{"formula": "bare AlN(101̄0)", "case": "neutral Y atom on Al's site, 1.23 nm² simulation cell", "xc": "ωB97M-V//r²SCAN+rVV10", "remark": "r2SCAN+rVV10 missed its lab check; includes a rearrangement of the surface", "segregation energy from the sixth atomic layer to the third atomic layer, negative if favourable [eV]": -0.46}
{"formula": "clean GaAs(110) with its in-plane lattice constants changed by +3.0%", "case": "neutral Si atom on Ga's site, 1.44 nm² simulation cell", "xc": "rev-vdW-DF2//r²SCAN+rVV10", "remark": "r2SCAN+rVV10 missed its lab check; includes a rearrangement of the surface", "segregation energy from the sixth atomic layer to the third atomic layer, negative if favourable [eV]": -0.20}
{"formula": "Ge(110) surface with Cl termination", "case": "neutral Se atom on Ge's site, 1.36 nm² simulation cell", "xc": "rev-vdW-DF2//r²SCAN+rVV10", "remark": "r2SCAN+rVV10 missed its lab check; includes a rearrangement of the surface; includes the strain of a crowded layer", "segregation energy from the sixth atomic layer to the third atomic layer, negative if favourable [eV]": -0.55}